Simulation summary

optPBE-vdW predicts that hexagonal CaAuAs (space group #187) (remark: without LO-TO splitting) has a highest phonon wavenumber at q = 0 (without LO–TO splitting) of 172 1/cm.

GGA-PBEsol gives tetragonal MgSc$_{2}$SnN$_{4}$ (space group #121) (remark: without LO-TO splitting) a highest phonon wavenumber at q = 0 (without LO–TO splitting) of 628 1/cm.

PET-MAD-S 1.6 (machine-learned potential) gives cubic MgTiRuIr (space group #216) (+2% biaxial strain in the (111) plane) (remark: without LO-TO splitting) a highest phonon wavenumber at q = 0 (without LO–TO splitting) of 335 1/cm.

SevenNet-l3i5 (machine-learned potential) predicts that Ta5Al (space group Cmmm) (remark: doubtful: it relaxed to a cell whose proportions differ from the given one's by over 8%; without LO-TO splitting) has a highest phonon wavenumber at q = 0 (without LO–TO splitting) of 315 1/cm.